Calculated properties

VMoP2 (P-3m1) by hybrid DFT (HSE06) → calculated electronic band gap 0.00 eV
Cu3N (Pm-3m), Mn substituting for Cu, 1 in 24 by DFT (LDA) (remark: doubtful: the moment doesn't fit the electron count, so bands are partly filled on this k-mesh) → cell spin magnetic moment 4.444 μ_B, maximum spin magnetic moment on a single atom 3.378 μ_B
L10 IrNb by r²SCAN+SOC → density of states N(E) averaged over approximately EF ± 0.4 eV 0.823 states/eV per atom
HgCdRbCsSb2 (P3m1), gallium dopant on a mercury site (Ga(Hg)), 1 in every 4 substituted by DFT (r2SCAN) → substitution energy 0.55 eV
CuAu2Sc3(101) (P4/mmm), d_slab = 12.6 Å by MACE-MPA-0 (machine-learned potential) → E_surf 1.30 J m-2
W3Ta2 (P4/mmm) by PET-OMAD-S (machine-learned potential) → isotropic shear modulus μ (Hill approximation) 75.29 GPa, VRH Young's modulus 204.8 GPa, elastic constant C11 344.9 GPa, elastic constant C12 197.5 GPa, elastic constant C13 193.5 GPa, elastic constant C33 338.8 GPa [expt.: Ta0.4W0.6 (alloy, Im-3m): Young's modulus = 290 GPa (polycrystal, powder metallurgy, read from smoothed curve)]
Bi4CdMg3Na2Rb2 (Fmm2) by DFT (r2SCAN) → density 5.046 g/cm³, avg. NN distance rNN 3.165 Å, lattice parameter a 9.591 Å, unit-cell edge length b 9.612 Å, c-axis lattice parameter 17.68 Å, average distance from Mg to its 4 nearest neighbors 2.990 Å
SrCoSi (P4/nmm), (100) surface, 3.9 Å film by DFT (r2SCAN) → density of states N(E) averaged over approximately EF ± 0.2 eV 0.676 states/eV per atom